DFT results

NaLi3O4 in P1, triclinic, ordered, space group P1
functional: HSE06+BSE
remark: doubtful: the cells may differ in a second way, such as a distortion that only some of them made, so their differences needn't come from the stated change
binding energy of the lowest direct exciton: 3.196 eV

SnSeO in P3_1, trigonal, under biaxial strain of +0.5% in the (0001) plane
functional: HSE06
computed smallest direct gap: 2.347 eV

TiMo3Al8 in Pm
functional: PET-MAD-S 1.6 (machine-learned potential)
volume: 16 Å³ per atom

Mn2IrRu2PtAl2 in P-4m2, tetragonal
functional: PBEsol+SOC
net magnetic moment: 0.9 μB per atom